Simulation summary

compound  space group  system  functional  remark  result  observed
CBr4N2S3  #33  P = 2 GPa  TASK  doubtful  hole mass (harmonic mean over directions) 2.357 m_e  -
C2H2N6O4  #14  P = 4 GPa  r2SCAN+rVV10  doubtful  hole mass (harmonic mean over directions) 4.915 m_e  -
CsLiOsO4  I-4  -  DFT-PBEsol  doubtful  hole mass (harmonic mean over directions) 8.264 m_e  -
RbClF6  #166  -  DFT-r2SCAN  doubtful  hole mass (harmonic mean over directions) 4.800 m_e  -
MgZn3O4  #26  [010]–[001] shear strain: +3%  DFT-r2SCAN  -  hole mass (harmonic mean over directions) 0.878 m_e; energy relative to the unstrained cell 1.396 meV/atom; shear stress 1.264 GPa  -
CsCdCoH6  #149  P = 3 GPa  GLLB-SC  -  hole mass (harmonic mean over directions) 1.914 m_e  -
BaSrInVO6  #216  -  TM  doubtful  hole mass (harmonic mean over directions) 1.261 m_e  -
C4H9NO4Se  #7  P = 4.5 GPa  r2SCAN+D3(BJ)  -  hole mass (harmonic mean over directions) 1.344 m_e  -
carbon diselenide  #136  P = 2 GPa  DFT (LDA)  doubtful  hole mass (harmonic mean over directions) 0.523 m_e  -
HfSn2SSe5  P3m1  +0.75% uniaxial strain along [1-100]  r2SCAN+D3(BJ)  -  hole mass (harmonic mean over directions) 0.599 m_e; energy relative to the unstrained cell 0.477 meV/atom; uniaxial stress, positive in tension 0.838 GPa  -
C2H2N4O12  #14  under biaxial strain of +1.2% in the (010) plane  rVV10  -  hole mass (harmonic mean over directions) 4.144 m_e; energy relative to the unstrained cell 0.228 meV/atom; mean in-plane stress, positive in tension 0.288 GPa  -
Na2PdF3Cl  #38  -  TASK  doubtful  hole mass (harmonic mean over directions) 1.178 m_e  -
Pb4ZnS5  R-3m  -  DFT-r2SCAN  -  hole mass (harmonic mean over directions) 0.187 m_e  -
NaCdI3  R-3  +2% biaxial strain in the (0001) plane, other dimensions held  DFT-r2SCAN  -  hole mass (harmonic mean over directions) 1.202 m_e  -
In4Bi2Se9  #2  -  HSE06+D3(BJ)  doubtful  hole mass (harmonic mean over directions) 0.480 m_e  -
In2CdS4  #227  -  DFT (LDA)  -  hole mass (harmonic mean over directions) 0.919 m_e  hole mass = 0.3 m_e